Q: What does PBEsol give for the intermetallic Ta2Al (0 0 1) surface (I4_1/amd) (film thickness 12.9 Å)?
A: The vacuum work function is 4.6 eV.

Q: What does r2SCAN give for the intermetallic Pu2TaRh9 (0001) surface (P-3m1) (film thickness 13.6 Å)?
A: The vacuum work function is 3.9 eV.

Q: What does LDA give for the intermetallic CoCu2Al4 (11-20) surface (R-3m) (film thickness 6.9 Å) (remark: doubtful)?
A: The vacuum work function is 4.4 eV.

Task: estimate the HSE06 result for a (11-20) slab of iridium boride IrB3 (P-6m2) (film thickness 4.4 Å).
Answer: vacuum work function 5.4 eV

Task: estimate the SOGGA result for the intermetallic Ta5WRu4 (1 1 0) surface (P4/mmm) (film thickness 9.0 Å).
Answer: vacuum work function 4.6 eV

Task: estimate the WC result for the intermetallic HfPd4Zn5 (1 0 1) surface (P4/mmm) (film thickness 12.1 Å).
Answer: vacuum work function 4.0 eV

Q: What does TASK give for the intermetallic W8Cr (1 1 0) surface (I4/mmm) (film thickness 13.2 Å)?
A: The vacuum work function is 4.6 eV.

Task: estimate the r²SCAN+SOC result for the (10-11) surface of AlB2-type TaB2 (P6/mmm) (8.3 Å film).
Answer: vacuum work function 4.3 eV
In the lab, TaB2 (P6/mmm) shows a work function of 4.09 eV (298 K).

Q: What does HSE06 give for the intermetallic CaZn2Al2 (1 0 0) surface (I4/mmm) (film thickness 4.1 Å)?
A: The vacuum work function is 3.5 eV.

Q: What does optB88-vdW give for the intermetallic Zr2IrZn (0 1 0) surface (P2_1/m) (film thickness 6.5 Å)?
A: The vacuum work function is 3.4 eV.

Task: estimate the r²SCAN+SOC result for the intermetallic PdAuIn2 (10-10) surface (P-3m1) (film thickness 14.5 Å).
Answer: vacuum work function 4.0 eV

Q: What does PBEsol give for a (100) surface slab of intermetallic LaIrAl3 (thickness: approx. 9 Å)?
A: The vacuum work function is 3.9 eV.

Task: estimate the r2SCAN result for the (100) surface of SrCa2Zn2 (I4/mmm) (4.9 Å film).
Answer: vacuum work function 2.3 eV

Q: What does HISS give for the intermetallic Ru2CoNiAl4 (1 0 0) surface (I4/mmm) (film thickness 6.2 Å)?
A: The vacuum work function is 4.8 eV.

Q: What does vdW-DF3-opt1 give for the (11-20) surface of YScPd2Ga2 (P-3m1) (8.8 Å film)?
A: The vacuum work function is 4.2 eV.

Task: estimate the LDA result for the intermetallic AgCu3 (0 0 1) surface (P4/nmm) (film thickness 13.7 Å).
Answer: vacuum work function 4.6 eV